{"compound": "Tl2Cu2SnSe4", "space_group": "Fmm2", "method": "hybrid DFT (HSE06)", "theoretical band-gap energy [eV]": 0.9}
{"compound": "Sr3IrN3", "space_group": "P63/m", "system": "(0001) surface, 13.1 Å thick film", "method": "DFT (PBEsol)", "theoretical band-gap energy [eV]": 0.0}
{"compound": "HfTiSi", "space_group": "P-62m", "system": "(10-10) surface, 6.0 Å thick film", "method": "r2SCAN+SOC", "theoretical band-gap energy [eV]": 0.0}
{"compound": "In2GaNSb2", "space_group": "P3m1", "system": "(11-20) surface, 6.2 Å film", "method": "hybrid DFT (HSE06)", "theoretical band-gap energy [eV]": 0.6}
{"compound": "FePdNi4", "space_group": "C2/m", "system": "(100) surface, 7.5 Å thick film", "method": "DFT (r2SCAN)", "theoretical band-gap energy [eV]": 0.0}
{"compound": "V2WMo2", "space_group": "R-3m", "system": "(0001) surface, 4.4 Å thick film", "method": "MS-B86bl", "theoretical band-gap energy [eV]": 0.0}
{"compound": "Sr3BiS4", "space_group": "I4/mmm", "method": "hybrid DFT (HSE06)", "theoretical band-gap energy [eV]": 0.0}
{"compound": "Ti2Ni2Al", "space_group": "P4/mbm", "method": "hybrid DFT (HSE06)", "theoretical band-gap energy [eV]": 0.0}